CCSD(T)//ωB97X-D3(BJ) gives the gas-phase dissociative electron attachment e⁻ + Pd(allyl)H → Pd(allyl) + H⁻ (remark: not checked against measurements) a thermochemical threshold energy at 0 K of 2.16 eV.
PBE0-D3(BJ)//ωB97X-D3(BJ) predicts that gas-phase negative ion formation via e⁻ + AsHBr → AsH⁻ + Br (remark: not checked against measurements) has a thermochemical threshold energy at 0 K of 1.66 eV.
PBE0-D3(BJ)//ωB97X-D3(BJ) predicts that the gas-phase dissociative ionization e⁻ + c-C4H6F2 → C4H5F2 (SMILES FC1(F)[CH]CC1) + H⁺ + 2 e⁻ (parent molecule: 1,1-difluorocyclobutane) has a thermochemical threshold energy at 0 K of 17.76 eV.
PBE0-D3(BJ)//ωB97X-D3(BJ) gives ion-pair production in the gas phase (e + RhH(OAc)₂ → RhH(OAc)⁺ + OAc⁻ + e) (remark: not checked against measurements) a thermochemical threshold energy at 0 K of 8.80 eV.
B2GP-PLYP-D3(BJ)//ωB97X-D3(BJ) predicts that the gas-phase ion-pair formation e⁻ + SiCpF2 → SiF2⁻ + Cp⁺ + e⁻ (remark: not checked against measurements) has a thermochemical threshold energy at 0 K of 9.01 eV.
B2GP-PLYP-D3(BJ)//ωB97X-D3(BJ) predicts that the appearance of H⁺ from gaseous RhH₂F under electron impact (co-products: RhHF + 2 e⁻) (remark: not checked against measurements; a species has a lower, rearranged form) has a thermochemical threshold energy at 0 K of 16.29 eV.
r²SCAN-D4//ωB97X-D3(BJ) predicts that ion-pair production in the gas phase (e + IrH(PF₃)₃ → IrH(PF₃)₂⁺ + PF₃⁻ + e) (remark: not checked against measurements) has a thermochemical threshold energy at 0 K of 10.47 eV.
PBE0-D3(BJ)//ωB97X-D3(BJ) gives the gas-phase dissociative ionization e⁻ + InCl2(NMe3) → InCl(NMe3)⁺ + Cl + 2 e⁻ (remark: not checked against measurements) a thermochemical threshold energy at 0 K of 10.11 eV.
PBE0-D3(BJ)//ωB97X-D3(BJ) predicts that the gas-phase dissociative electron attachment e⁻ + Si(allyl)Cl3 → SiCl3 + allyl⁻ (remark: not checked against measurements) has a thermochemical threshold energy at 0 K of 2.71 eV.
ωB97M-V//ωB97X-D3(BJ) gives dissociative electron attachment to gas-phase VF producing V⁻ and F (remark: not checked against measurements) a thermochemical threshold energy at 0 K of 5.10 eV.
ωB97M-V//ωB97X-D3(BJ) gives dissociative electron attachment to gas-phase SnCl₂(THF) yielding SnCl₂⁻ and tetrahydrofuran (thf: tetrahydrofuran) (remark: not checked against measurements) a thermochemical threshold energy at 0 K of -0.70 eV.
B2GP-PLYP-D3(BJ)//ωB97X-D3(BJ) gives the gas-phase DEA channel SeO₂(OH) + e⁻ → SeO₂ + OH⁻ (remark: not checked against measurements) a thermochemical threshold energy at 0 K of -0.90 eV.
ωB97M-V//ωB97X-D3(BJ) predicts that the gas-phase dissociative electron attachment e⁻ + SiCpH3 → SiCpH2 + H⁻ (remark: not checked against measurements) has a thermochemical threshold energy at 0 K of 3.16 eV.
r²SCAN-D4//ωB97X-D3(BJ) predicts that the gas-phase ion-pair formation e⁻ + Ti(OtBu)2 → Ti(OtBu)⁺ (rearranged) + OtBu⁻ + e⁻ (remark: not checked against measurements) has a thermochemical threshold energy at 0 K of 9.31 eV.
CCSD(T)//ωB97X-D3(BJ) gives the gas-phase dissociative ionization e⁻ + BMe2Br → BMe2⁺ + Br + 2 e⁻ (remark: not checked against measurements) a thermochemical threshold energy at 0 K of 10.60 eV.
r²SCAN-D4//ωB97X-D3(BJ) gives the gas-phase dissociative ionization e⁻ + Ni(CO)2(PMe3) → Ni(CO)2⁺ + PMe3 + 2 e⁻ (remark: not checked against measurements; the double hybrid and the other functionals disagree) a thermochemical threshold energy at 0 K of 10.08 eV.
PBE0-D3(BJ)//ωB97X-D3(BJ) gives the gas-phase dissociative electron attachment e⁻ + TiCl3(OEt) → TiCl2(OEt) + Cl⁻ (remark: not checked against measurements) a thermochemical threshold energy at 0 K of 0.44 eV.
B2GP-PLYP-D3(BJ)//ωB97X-D3(BJ) gives the capture of a free electron by vapor-phase Mo(CO)₂(PH₃) with dissociation to Mo(CO)₂⁻ + PH₃ (remark: not checked against measurements) a thermochemical threshold energy at 0 K of 0.84 eV.
B2GP-PLYP-D3(BJ)//ωB97X-D3(BJ) predicts that the gas-phase dissociative electron attachment e⁻ + PHBr2 → PHBr + Br⁻ (remark: not checked against measurements) has a thermochemical threshold energy at 0 K of -0.62 eV.
r²SCAN-D4//ωB97X-D3(BJ) predicts that the gas-phase ion-pair formation e⁻ + BMe2(OAc) → BMe(OAc)⁺ + CH3⁻ + e⁻ (remark: not checked against measurements) has a thermochemical threshold energy at 0 K of 9.93 eV.
ωB97M-V//ωB97X-D3(BJ) predicts that H⁻ production by DEA to gas-phase CF₃CH₂CH₃ with CH₃CHCF₃ as the neutral fragment (parent molecule: 1,1,1-trifluoropropane) (remark: not checked against measurements) has a thermochemical threshold energy at 0 K of 3.51 eV.
r²SCAN-D4//ωB97X-D3(BJ) predicts that the gas-phase dissociative ionization e⁻ + ZnCl(NEtMe) → Zn(NEtMe)⁺ + Cl + 2 e⁻ (remark: not checked against measurements) has a thermochemical threshold energy at 0 K of 11.65 eV.
B2GP-PLYP-D3(BJ)//ωB97X-D3(BJ) predicts that the reaction SnH(NH₂)₂(g) + e⁻ → Sn(NH₂)₂⁺(g) + H(g) + 2e⁻ (remark: not checked against measurements) has a thermochemical threshold energy at 0 K of 9.36 eV.
B2GP-PLYP-D3(BJ)//ωB97X-D3(BJ) predicts that O⁻ production by DEA to gas-phase NiOF with NiF as the neutral fragment (remark: not checked against measurements) has a thermochemical threshold energy at 0 K of 2.56 eV.